Calculated properties

VTiHf$_2$O$_8$ in #8, biaxially strained by -2% in the (100) plane | GGA-PBEsol | largest on-site spin moment 0.715 μB | energy relative to the unstrained structure 8.586 meV/atom | mean in-plane stress (negative in compression) -5.367 GPa
VZr$_2$HfO$_8$ in #21 | GGA-PBEsol | largest on-site spin moment 0.970 μB
CdCl2-type CoCl$_2$, uniaxial [11-20] strain of +1.6% | LDA (VWN) | largest on-site spin moment 2.484 μB; vs experimental value: unstrained CoCl2 (rhombohedral, R-3m): ordered moment 3.1 μB (for Co, neutron diffraction)
CrN in #139 | WC | largest on-site spin moment 2.049 μB; vs experimental value: CrN (orthorhombic, Pnma): ordered moment 2.4 μB (for Cr)